Calculated properties

r2SCAN meta-GGA predicts that trigonal Ga$_5$AlN$_6$ (P3m1) ((0001) in-plane biaxial strain of -1.2%) has a calculated energy band gap of 2.83 eV.
revPBE predicts that LaYAl2O6 (R32) (remark: doubtful) has a harmonic average of the effective mass of holes over crystal directions of 1.006 m₀.
PBE+U predicts that orthorhombic SrMn$_2$Si$_2$O$_7$ (Cmcm) has an a of 13.39 Å, a cell length b of 8.033 Å and a unit-cell edge length c of 6.549 Å.
rev-vdW-DF2 predicts that WMo3S2Te6 (Imm2) (-0.75% uniaxial strain along [100]) has an a of 3.410 Å, a cell length b of 27.73 Å, a unit-cell edge length c of 5.963 Å, a density of 7.664 g/cc, an avg. NN distance r$_{NN}$ of 2.621 Å and a shortest S–neighbor distance in the first coordination shell of 2.429 Å.